First-principles data

Compound & Space group & System & Functional & Remark & Result \\
\hline
SiC (silicon carbide) & P6$_{3}$mc & F interstitial at the C-core 90° basal Shockley partial dislocation, 4H polytype, Burgers vector 1/3⟨1-100⟩, line along ⟨11-20⟩, glide plane (0001), core structure: glide set, with the double-period reconstruction, one defect per 12.3 Å of line & r²SCAN & not checked against measurements & Fermi level above the bulk VBM at which the defect at the core changes between charge states +1 and 0 0.65 eV; Fermi level above the bulk VBM at which the defect at the core changes between charge states 0 and -1 1.56 eV; ε(+1/-1) − E$_{VBM}$ in the bulk 0.52 eV \\
Si (silicon) & Fd-3m & perfect 60° dislocation with an interstitial Zr at its core,, Burgers vector 1/2⟨110⟩, line along ⟨110⟩, glide plane (111), core structure: glide set, with a 5/7 ring and its core atoms paired along the line, one defect per 15.4 Å of line & HSE06 on r2SCAN geometries & not checked against measurements & ε(0/-1) − E$_{VBM}$ in the bulk 1.07 eV \\